Calculations on Ge1 Hf1 O8 Ti2 (space group I-42m, #121) with DFT (r2SCAN) yield a density of 6.53 g/cm³ and a cohesive energy of 6.55 eV/atom.
With DFT (r2SCAN), we obtain for Li2PdH4 (space group I4/mmm) a density of 3.14 g/cm³, an energy above competing phases of 13 meV/atom and a cohesive energy of 2.71 eV/atom.
Calculations on Te3 Y2 (space group Pnma, #62) (non-spin-polarized) with vdW-DF3-opt2 yield a density of 6.25 g/cm³ and a states at Fermi level of 0.014 per eV per atom.
With r2SCAN+rVV10, we obtain for As2 Rb2 Zr1 (space group P4<sub>2</sub>/mcm, #132) a density of 3.79 g/cm³, an energy above competing phases of 83 meV/atom and a cohesive energy of 3.52 eV/atom.
With DFT (r2SCAN), we obtain for Mo1 Os6 Re1 (space group P-6m2, #187) a density of 20.73 g/cm³, an energy above competing phases of -3 meV/atom, a cohesive energy of 7.81 eV/atom and a states at Fermi level of 0.65 per eV per atom.
Calculations on 1T-SiTe<sub>2</sub> with rev-vdW-DF2 yield a density of 5.67 g/cm³, an energy above competing phases of 77 meV/atom and a states at Fermi level of 0.56 per eV per atom. Measurements on SiTe2 (phase not stated) find a density of 4.39 g/cm³.
With r2SCAN+rVV10, we obtain for HfTe (space group R-3m) a density of 9.32 g/cm³, an energy above competing phases of 384 meV/atom, a cohesive energy of 5.02 eV/atom and a states at Fermi level of 0.84 per eV per atom.
Calculations on P1 Rh1 S1 (space group P1, #1) with r2SCAN+rVV10 yield a density of 6.11 g/cm³ and a cohesive energy of 5.02 eV/atom. As measured, P1 Rh1 S1 (pyrite type) has a density of 6.14 g/cm³ (298 K, X-ray density).